- 2H-MoSe2, Rh substitutional on Mo: HSE dNN(Rh–Se) at q = +1 2.43 angstrom, displacement of Rh from the lattice site in charge state +1 0.29 angstrom, dNN(Rh–Se) at q = 0 2.44 angstrom, displacement of Rh from the lattice site in charge state 0 0.28 angstrom, dNN(Rh–Se) at q = -1 2.45 angstrom, displacement of Rh from the lattice site in charge state -1 0.27 angstrom